vdW-DF2 predicts that Sb substituting for Sn (site 1 of 2) in Si2GeSn (R3m) (1 in 8) (remark: doubtful: it includes the strain energy of another functional's geometry) has a substitution energy of 0.8 eV.
r2SCAN-L gives ordered In0.8Al0.2As0.8Sb0.2 (Cm, No. 8) a volume of 29 Å³/atom.
r2SCAN+D3(BJ) gives a substitutional lutetium impurity at the yttrium site (Lu_Y) in MgY2Cu2 (P4/mbm, No. 127) (12.5% Lu) a density of states within about 0.4 eV of the Fermi level of 0.804 states/eV per atom.
r2SCAN meta-GGA predicts that a substitutional scandium impurity at the tantalum site (Sc_Ta) in MgTiTa (P4/nmm, No. 129) (1 in 8) has a density of states within about 0.4 eV of the Fermi level of 0.952 states/eV per atom.
SOGGA11 predicts that a substitutional tantalum impurity at the antimony site (Ta_Sb) in famatinite (Cu3SbS4) (1 in 4) has a density of states within about 0.4 eV of the Fermi level of 0.298 states/eV per atom.
PBEsol+SOC predicts that a (110) slab of ZrAu2Ga (Fm-3m, No. 225) (4.6 Å film) has a work function of 4.4 eV.
DFT (PBEsol) predicts that a neutral Sc-on-In antisite in ScZr9In2 (P4/mmm) (24-atom cell) has a density of states within about 0.4 eV of the Fermi level of 1.186 states/eV per atom.
HSE03 gives a (001) slab of foordite (SnNb2O6) (5.6 Å film) (remark: doubtful: the cells may differ in a second way, such as a distortion that only some of them made, so their differences needn't come from the stated change) an ionization energy of 7.6 eV.
r2SCAN meta-GGA predicts that Sc2ZrNi4Si4 (Immm) has a density of states within about 0.4 eV of the Fermi level of 0.484 states/eV per atom.
OFR2 gives a neutral platinum vacancy (V_Pt) (site 2 of 4) in Hf2TaPt9 (P4/mmm, No. 123) (24-atom cell) a density of states within about 0.4 eV of the Fermi level of 0.604 states/eV per atom.
HSEsol gives the (100) surface of Sn3Ge2Si (I-4m2) (4.3 Å film, hydrogen-capped) an electron affinity of 3.0 eV.
DFT (PBEsol) predicts that a substitutional hafnium impurity at the tin site (Hf_Sn) in Ruddlesden–Popper Ba3Sn2O7 (1 in 4) has a substitution energy of -5.6 eV.
HSE06 hybrid DFT predicts that LaPdAuSn2 (P21/m) (remark: doubtful: it includes the strain energy of another functional's geometry) has an energy of formation of -0.9 eV/atom.
MACE-MPA-0 (machine-learned potential) predicts that a substitutional calcium impurity at the yttrium site (Ca_Y) (site 2 of 2) in Y3ScPt12 (P4/mmm, No. 123) (1 in 6) has a substitution energy of 1.6 eV.
HISS gives CaIn2Ga2 (I4/mmm, No. 139) a computed band gap of 0.0 eV.
MACE-MPA-0 (machine-learned potential) gives Ag substituting for Cd in CdIn2O4 (I41/amd) (1 in 4) a substitution energy of 2.6 eV.
HSE06 hybrid DFT gives ordered Sn1.5Si0.5C (P1, No. 1) a density of states within about 0.4 eV of the Fermi level of 0.097 states/eV per atom.
PBE0 predicts that Na2ZnSi2O6 (Fdd2) has a computed widest gap near the Fermi level of 6.616 eV and a computed gap between filled and empty levels of 6.616 eV.
DFT (PBEsol) predicts that a (110) slab of Mn2FeAl3 (P4/mmm, No. 123) (8.0 Å film) has a density of states within about 0.2 eV of the Fermi level of 0.852 states/eV per atom, a spin polarisation near the Fermi level of -42.35 % and a largest spin moment on one atom of 2.797 μB.
PBEsol+D3 predicts that a (010) film of Ga2PAs (about 14 Å thick ({11-20} on the underlying hexagonal axes)) has an ionization energy of 4.8 eV.
HSE06 hybrid DFT gives a neutral germanium vacancy (V_Ge) (site 1 of 14) in ordered Ge0.875Si0.125 (Pm, No. 6) (32-atom cell) (remark: doubtful: the moment doesn't fit the electron count, so bands are partly filled on this k-mesh) a computed gap between filled and empty levels of 0.000 eV, a net spin moment of the cell of 0.750 μB and a largest spin moment on one atom of 0.130 μB.
DFT (PBEsol) gives a (100) slab of NbW2 (Cmmm, No. 65) (9.6 Å film) a density of states within about 0.2 eV of the Fermi level of 0.880 states/eV per atom.
HISS gives a (100) slab of TaZn8 (I4/mmm, No. 139) (8.2 Å film) a density of states within about 0.2 eV of the Fermi level of 0.352 states/eV per atom.
PET-OMAD-S (machine-learned potential) predicts that ordered TaTe1.75S0.25 (Pm, No. 6) (remark: doubtful: it includes the strain energy of another functional's geometry) has an energy of formation of -0.4 eV/atom.
OFR2 gives MoRu3Al2 (P4/mmm, No. 123) a density of states within about 0.4 eV of the Fermi level of 0.623 states/eV per atom.
HSE06 hybrid DFT gives a substitutional zinc impurity at the magnesium site (Zn_Mg) in MgSn2 (R32, No. 155) (1 in 8) (remark: doubtful: it includes the strain energy of another functional's geometry) a substitution energy of 0.5 eV.
DFT (PBEsol) predicts that a substitutional chromium impurity at the manganese site (Cr_Mn) in MnS (I-4m2, No. 119) (1 in 16) has a net spin moment of the cell of 1 μB and a largest spin moment on one atom of 3.768 μB.
bond-order (force field) gives ordered Cd0.75Zn0.25Te (Pmc21, No. 26) (remark: without LO-TO splitting) a top optical phonon of 230 cm-1.
AM05 gives Rb2Bi2O5 (P1) (remark: doubtful: the cells may differ in a second way, such as a distortion that only some of them made, so their differences needn't come from the stated change) a hole mass (harmonic mean over directions) of 3.849 m_e.
PBEsol+D3(BJ)-ATM predicts that the (001) surface of NpSb (Fm-3m) (12.2 Å film) has a density of states within about 0.2 eV of the Fermi level of 3.987 states/eV per atom, a spin polarisation near the Fermi level of 96.49 % and a largest spin moment on one atom of 3.648 μB.
MS0 gives RuIr (Cm, No. 8) a density of states within about 0.4 eV of the Fermi level of 0.904 states/eV per atom.
DFT-LDA gives a (10-10) slab of Mg5Cu (P-62m, No. 189) (13.8 Å film) (remark: doubtful: it includes the strain energy of another functional's geometry) a surface energy of 0.9 J/m2.